Simulation summary

AuGeSi (Amm2); r²SCAN; worst-axis ρ_0λ: 98.4 ×10⁻¹⁶ Ω m²
Mg4NbPt5 (P4/mmm); r²SCAN; worst-axis ρ_0λ: 14.7 ×10⁻¹⁶ Ω m²
Sr2CaPd4As3 (P-4m2); r²SCAN; worst-axis ρ_0λ: 32.6 ×10⁻¹⁶ Ω m²
Zr2CTe (R3m); r²SCAN; worst-axis ρ_0λ: 52.5 ×10⁻¹⁶ Ω m²
Sr2Pd4Sn3 (Cmce); r²SCAN; worst-axis ρ_0λ: 20.9 ×10⁻¹⁶ Ω m²
SrPd3Si (Imma); r²SCAN; worst-axis ρ_0λ: 24.8 ×10⁻¹⁶ Ω m²
YNb2Co9 (R-3m); r²SCAN; worst-axis ρ_0λ: 20.0 ×10⁻¹⁶ Ω m²; degree of transport spin polarisation: 28 %
SrPt2Ga5 (Immm); r²SCAN; worst-axis ρ_0λ: 23.4 ×10⁻¹⁶ Ω m²